First-principles data

1. Y2O2(O2) (space group C2/m), (11-1) surface: RPBE (remark: on (11−1), O next to Y, H to O and Y) activation barrier E_a for H2O(ads) dissociation calculated with the RPBE functional 0.20 eV, RPBE transition-state energy for H2O dissociation -0.33 eV
2. trigonal Ti4In2ON(10-10) (space group P-3m1): RPBE (remark: on (10−10), next to Ti) activation barrier E_a for H2O(ads) dissociation calculated with the RPBE functional 0.42 eV, RPBE transition-state energy for H2O dissociation -0.07 eV, RPBE dissociative adsorption energy of H2O (adjacent fragments) -1.43 eV
3. tetragonal YPt2Zn9(1 1 0) (space group I4_1/amd): RPBE (remark: on (110), O next to Y, H to Pt and Y) activation barrier E_a for H2O(ads) dissociation calculated with the RPBE functional 0.48 eV, RPBE transition-state energy for H2O dissociation -0.21 eV
4. Y3NiRh (space group P21/m), (100) surface: RPBE (remark: on the second side of (100), O next to Y, H to Ni and Y) activation barrier E_a for H2O(ads) dissociation calculated with the RPBE functional 0.19 eV, RPBE transition-state energy for H2O dissociation -0.47 eV, RPBE dissociative adsorption energy of H2O (adjacent fragments) -2.48 eV
5. tetragonal Hf2Ge(1 1 2) (space group I4/mcm): RPBE (remark: on (112), next to Hf) activation barrier E_a for H2O(ads) dissociation calculated with the RPBE functional 0.27 eV, RPBE transition-state energy for H2O dissociation -0.409 eV, RPBE dissociative adsorption energy of H2O (adjacent fragments) -2.70 eV
6. hexagonal ZrCoSn(11-21) (space group P-62m): RPBE (remark: on the ZrCo side of (11−21), O next to Zr, H to Co and Zr) activation barrier E_a for H2O(ads) dissociation calculated with the RPBE functional 0.41 eV, RPBE transition-state energy for H2O dissociation -0.147 eV, RPBE dissociative adsorption energy of H2O (adjacent fragments) -1.77 eV